Computed values

Crystal, System, Method, Result
exit-channel complex of the gas-phase CH3C(O)OH + Si(OCH3)(OSiH3)3 → Si(OH)(OSiH3)3 + CH3OC(CH3)O reaction, singlet; second reactant: a molecular model of a methoxy group; surface modeled: silica, ωB97X-D3(BJ), carbon–oxygen distance for the bond that the reaction forms 1.44 Å; MBO of the C–O bond that forms in the reaction 0.88
gaseous COF2⁺, "doublet, cation of: carbonyl fluoride", ωB97X-D3(BJ), d(C–O) 1.268 Å; distance from central C to ligand F 1.244 Å; bond angle ∠(F–C–F) 121 deg; fluorine–carbon–oxygen angle 120 deg
reactant complex of the gas-phase reaction Al(CH3CH(CH3)O)(CH3)2 + Si(OCH3)(OSiH3)3 → Al(OSi(OSiH3)3)(CH3)2 + CH3CH(CH3)OCH3, singlet; second reactant: a molecular model of a methoxy group; surface modeled: silica, ωB97X-D3(BJ), carbon–oxygen distance for the bond that the reaction forms 3.90 Å; MBO of the C–O bond that forms in the reaction 0.00